Task: estimate the MACE-MPA-0 (machine-learned potential) result for LaNiGe3 (space group I4mm).
Answer: average volume per atom 19 Å³ per atom

Q: What does r²SCAN0 give for PdCs2O2 (space group Cmc2_1, No. 36)?
A: The average volume per atom is 20 Å³ per atom.